DFT results

[r2SCAN meta-GGA] hexagonal BaAu5 in No. 191 (remark: metallic, and in good metals electrons carry most of the heat): electronic contribution to the thermal conductivity at 300 K (Wiedemann–Franz law) = 27 W/m-K, bulk/shear modulus ratio = 5.45, longitudinal sound velocity = 2.87 km/s, transverse acoustic velocity = 1.10 km/s, average speed of sound = 1.25 km/s, Debye temperature θD = 132 K, amorphous limit of the lattice thermal conductivity = 0.36 W/m-K
[r2SCAN meta-GGA] La2Ir2In in Immm: ε″ (interband, 0.5 eV) = 60, ε″ (interband, 0.75 eV) = 39, ε″ (interband, 1 eV) = 31, ε″ (interband, 1.25 eV) = 26, ε″ (interband, 1.5 eV) = 19, ε″ (interband, 2 eV) = 15
[r2SCAN meta-GGA] cubic U4Re7Si6 in No. 229: NN Re–Si separation = 2.56 Å, NN U–Re separation = 2.91 Å
[r2SCAN meta-GGA] orthorhombic AgAu4In in No. 65: Fermi-level density of states = 0.29 per eV per atom
[r2SCAN meta-GGA] Zr2Cd in I4/mmm: Zr 4d PDOS at EF (states/eV/Zr atom) = 1.02, Cd 4d PDOS at EF (states/eV/Cd atom) = 0.010
[r2SCAN+SOC] triclinic ZnAuO2 in No. 2: spin-orbit-induced spin splitting in the valence band = 0.00 meV, linear spin-splitting coefficient for holes = 0.00 eV Å, conduction-band spin splitting = 0.00 meV, spin-splitting parameter α of the conduction band = 0.00 eV Å
[r2SCAN meta-GGA] orthorhombic SrCu4Ge2 in No. 65: unscreened plasma energy of the conduction electrons = 6.18 eV, smallest principal value of unscreened ħω_p = 5.72 eV, lowest plasmon frequency = 14.09 eV, plasmonic quality factor −ε1/ε2 at 633 nm = 0.57, solar absorptance αs (opaque) = 37 %, visible light transmission (VLT) through a 10 nm film = 39 %
[r2SCAN+rVV10] orthorhombic Pb6MoO6(BO3)2 in No. 63: a-axis hole effective mass = 0.59 mₑ, effective mass of holes in the c direction = 1.1 mₑ, m*h,b = 2.6 mₑ